Computed values

We ran DFT-PBEsol on Sr on Zn's site in ZnInGaO4 (space group R3m) (ordered model, neutral) (remark: its small supercell probably lowers the symmetry) and found that its on-site force constant of Sr along the softest direction is 10.7 eV/Å², its Sr self-force constant in the principal direction of intermediate stiffness is 10.8 eV/Å² and its on-site force constant of Sr along the stiffest direction is 16.7 eV/Å². When Sr on Si's site in diamond cubic Si (space group Fd-3m) (charge +1, 1 unpaired electron, Sr relaxed off the site) is calculated with hybrid DFT (HSE06) (remark: rough, as its spin state depends on the k-points; rough, as an atom is too loosely held to be harmonic), the on-site force constant of Sr along the softest direction is 2.4 eV/Å², the Sr self-force constant in the principal direction of intermediate stiffness is 5.0 eV/Å² and the on-site force constant of Sr along the stiffest direction is 8.2 eV/Å².